compound	symmetry	case	method	remark	result
ordered WS0.5Se1.5	P3m1	-	PBE+D3(BJ)	-	volume 19.2 Å³/atom
RuAg	P4/mmm	-	PBE	-	density of states within about 0.2 eV of the Fermi level 1.454 states/eV per atom; mean Fermi velocity 3.574 10⁵ m/s
Ir1 Pt3 Si4	Cm	-	SCAN	-	density of states within about 0.4 eV of the Fermi level 0.215 states/eV per atom
LaAgTi2O6	P4/mmm	+3.6% biaxial strain in the (001) plane, other dimensions held	PBEsol+U	doubtful	hole mass (harmonic mean over directions) 1.596 m_e
zinc-blende GaSb	F-43m	(110) biaxial strain, ε_∥ = +1.5%, ε_⊥ = 0	PBE	-	mean distance to the nearest neighbour 2.712 Å; shortest distance from Ga to its first shell of neighbours 2.712 Å; longest distance from Ga to its first shell of neighbours 2.724 Å
ordered W0.5Mo0.5SSe	P-6m2	biaxial ε_∥ = -3%, (0001) plane	GFN1-xTB (tight binding)	-	volume 17.3 Å³/atom
ScAl3B2N6	P3m1	at 16 GPa	PBEsol	-	calculated smallest direct gap 3.042 eV
Cd2 S1 Te2 Zn1	Imm2	biaxial ε_∥ = -2%, (001) plane	HSE06@PBE	-	calculated smallest direct gap 1.423 eV
Al4 Ga1 In2 Sb7	Imm2	-	PBE	-	formation energy -0.14 eV/atom
ordered Mg0.25Zn0.75O	P3m1	(0001) biaxial strain, ε_∥ = +2%, ε_⊥ = 0	PBEsol	-	hole mass (harmonic mean over directions) 0.593 m_e; energy relative to the unstrained cell 8.763 meV/atom; mean in-plane stress, positive in tension 5.938 GPa
Hg2PI	P3m1	on the lattice of Cd2PI	PBE+D3(BJ)	-	calculated band gap 0.00 eV
ordered NiGe0.5Si0.5	P21/m	biaxial ε_∥ = +1%, (001) plane	PBEsol	-	volume 12.6 Å³/atom
Ge2 Sb1 Te5 Y1	P3m1	under 1 GPa	rev-vdW-DF2	-	lattice constant a 4.244 Å; lattice constant c 17.08 Å; density 6.197 g/cm³; mean distance to the nearest neighbour 2.964 Å; shortest distance from Te to its first shell of neighbours 2.907 Å; longest distance from Te to its first shell of neighbours 3.246 Å
O4 P1 Sc1	I-4	-	MACE-MPA-0 (machine-learned potential)	without LO-TO splitting	highest zone-center phonon frequency 1044 cm-1
Al1 Ga1 In4 P6	Cm	+1.5% [100] uniaxial strain	PBE	-	volume 24.7 Å³/atom
LaInTe3	P3m1	-	r²SCAN+D3(BJ)	-	volume 38.1 Å³/atom